Within HSE06-D3(BJ)//r²SCAN+rVV10 with a ωB97M-V cluster correction, the etch step (*O)3GeF + HCl(g) → (*O)2GeClF + *OH (HCl breaking the Ge-O back bond; Ge in place of the reacting Si atom) on α-cristobalite SiO2(101) surface with 4.9 single silanols/nm² (A_cell = 1.63 nm²) (remark: not checked against measurements) is found to have an adsorption energy before reaction (negative if bound) of -0.29 eV and a reaction energy (from the separated reactants to the product) of 0.05 eV.
The reaction Si3H8(g) + H* → SiH3* + Si2H6(g) (exchange with a surface group; the molecule's Si atom gives one of its own H atoms to the leaving group, and takes the surface's) at a surface Si atom on H-covered Si(111) (in-plane supercell area 1.15 nm²) was studied in RPBE//r²SCAN+rVV10 (remark: not checked against measurements), where its adsorption energy before reaction (negative if bound) equals 0.20 eV, its reaction energy (from the separated reactants to the separated products) equals -0.03 eV, its reaction energy (from the separated reactants to the adsorbed products, before desorption) equals 0.14 eV and its desorption energy of the gaseous product equals -0.17 eV.
Within rev-vdW-DF2//r²SCAN+rVV10, the etch step (*N)2SiF2 + H2O(g) → (*N)SiF2(OH) + *NH (H2O breaking the Si-N back bond; once the site has reacted with 1 HF) on amorphous Si3N4 with NH2 and NH surface densities of 4.3 and 4.3 nm⁻² (site: Si, initial bonds: F 1.59 Å, F 1.60 Å, N 1.72 Å, N 1.73 Å, bond broken: 1.72 Å, cell area: 1.16 nm²) (remark: not checked against measurements; one patch of a glass that a learned potential made; one site of one small amorphous model; the surface is metastable, as it has a lower form) is found to have an adsorption energy before reaction (negative if bound) of -0.60 eV and a reaction energy (from the separated reactants to the product, at the best site found) of -1.24 eV.
The ligand transfer O* + PCl3 → O-PCl2* + Cl*, which hands Cl to a top Hf atom (originally bonded to 6 O) on uncovered monoclinic HfO2 (-111) (1.31 nm² slab cell) was studied in RPBE//r²SCAN+rVV10 (remark: not checked against measurements), where its adsorption energy before reaction (negative if bound) equals 0.33 eV.
The reaction O-H* + MoOCl4 → O-MoOCl3* + HCl (first ligand exchange) on hydroxylated α-Al2O3(0001) surface (15.3 bridging OH nm⁻²) (in-plane supercell area 1.37 nm²) was studied in rev-vdW-DF2//r²SCAN+rVV10 (remark: not checked against measurements), where its adsorption energy before reaction (negative if bound) equals -0.77 eV, its reaction energy (from the separated reactants to the separated products) equals -0.21 eV, its reaction energy (from the separated reactants to the separated products, at the best site found) equals -0.74 eV, its reaction energy (from the separated reactants to the adsorbed products, before desorption) equals -0.74 eV and its desorption energy of the gaseous product equals 0.53 eV.
Within RPBE//r²SCAN+rVV10, the reaction GeH4(g) → GeH3* + H* (dissociative adsorption; GeH3 goes to the Si atom and H to the Ge atom) at two bonded surface atoms (bare Si and bare Ge) on Si(110) with H termination away from the reaction site (in-plane supercell area 1.25 nm²) (remark: not checked against measurements) is found to have an adsorption energy before reaction (negative if bound) of 0.15 eV and a reaction energy (from the separated reactants to the product, at the best site found) of -1.42 eV.
The reaction NH3(g) → NH2* + H* (dissociative adsorption) at neighbouring atoms of two dimers in one row (bare Ge and bare Ge) on adsorbate-free Ge(001)-(2×1) (in-plane supercell area 2.56 nm²) was studied in HSE06-D3(BJ)//r²SCAN+rVV10 (remark: not checked against measurements), where its adsorption energy before reaction (negative if bound) equals -1.20 eV and its reaction energy (from the separated reactants to the product) equals -0.69 eV.
The ligand transfer F* + SiHCl(CH3)2 → Cl* + SiHF(CH3)2, which hands Cl to a top Hf atom (originally bonded to 6 F) on HfF4 surface with (100) orientation (1.52 nm² slab cell) was studied in RPBE//r²SCAN+rVV10 (remark: not checked against measurements), where its adsorption energy before reaction (negative if bound) equals 0.24 eV, its reaction energy (from the separated reactants to the separated products) equals 0.03 eV, its reaction energy (from the separated reactants to the adsorbed products, before desorption) equals 0.31 eV and its desorption energy of the gaseous product equals -0.29 eV.
The reaction Mg(C5H5)2(g) → MgC5H5* + C5H5* (dissociative adsorption; MgC5H5 goes to the Ga atom and C5H5 to the N atom) at two top atoms that surface each other across a trough (bare Ga and bare N) on clean (11-20) surface of GaN (in-plane supercell area 1.14 nm²) was studied in RPBE//r²SCAN+rVV10 (remark: not checked against measurements), where its adsorption energy before reaction (negative if bound) equals 0.03 eV.
Within RPBE//r²SCAN+rVV10, the ligand transfer F* + SiCl2(CH3)2 → Cl* + SiFCl(CH3)2, which hands Cl to a top Al atom (originally bonded to 5 F) on amorphous AlF3 (1.39 nm² cell) (remark: not checked against measurements; one site of one small amorphous model) is found to have an adsorption energy before reaction (negative if bound) of -0.20 eV, a reaction energy (from the separated reactants to the separated products) of -0.08 eV, a reaction energy (from the separated reactants to the adsorbed products, before desorption) of 0.36 eV and a desorption energy of the gaseous product of -0.44 eV.
Within RPBE//r²SCAN+rVV10, the reaction SiH3(g) + H* → SiH4(g) (abstraction by a radical) at a surface Si atom at a step's edge on hydrogen-terminated 4H-SiC (000-1) with bilayer-height steps (in-plane supercell area 2.62 nm²) (remark: not checked against measurements) is found to have an adsorption energy before reaction (negative if bound) of 0.09 eV, a reaction energy (from the separated reactants to the separated products) of -0.20 eV, a reaction energy (from the separated reactants to the adsorbed products, before desorption) of -0.10 eV and a desorption energy of the gaseous product of -0.10 eV.